Simulation summary

MoI4/HCHO thermal ALD process for Mo on Mo(110), doses: 10 Pa for 2 s then 100 Pa for 10 s, with 5 s purges / a mean-field microkinetic model on RPBE//rev-vdW-DF2 (worse than guessing on published processes) (remark: this model missed its lab check; saturation is unsure, as dense layers rebuild the surface; no growth of Mo, with solid C favoured; that may be false, as this functional puts deposition too far uphill) / net Mo atom uptake per ALD cycle at 200 °C 0.00 atoms/nm² / net Mo atom uptake per ALD cycle at 300 °C 0.00 atoms/nm² / net Mo atom uptake per ALD cycle at 400 °C 0.00 atoms/nm²